Simulation summary

HfSi2N4 (No. 122) / GGA-PBEsol / ε(0) 22.3
ordered AlSb0.5As0.5 (No. 115) / GGA-PBEsol (remark: doubtful) / ε(0) 13.1
MgZn5S6 (No. 157) / GGA-PBEsol / ε(0) 8.5
Cu3TaSe2S2 (No. 35) / r²SCAN / ε(0) 6.5
SiGeN2O (No. 9) / GGA-PBE / ε(0) 7.0
Ca2OsH6 (No. 225) / PW91 / ε(0) 11.5
ordered Mg0.5Cd0.5SnO3 (No. 146) / GGA-PBEsol / ε(0) 11.6
TiGeSi2N4O2 (No. 1) / GGA-PBE / ε(0) 8.0
B3C6PN2 (No. 1) / GGA-PBEsol / ε(0) 7.6
Zn2SeS (P-4m2) / GGA-PBE / ε(0) 10.1
ordered Sn0.5Ge0.5O2 (No. 119) / GGA-PBEsol (remark: doubtful) / ε(0) 13.8
NaY2CuS4 (Cmcm) / GGA-PBEsol (remark: doubtful) / ε(0) 20.0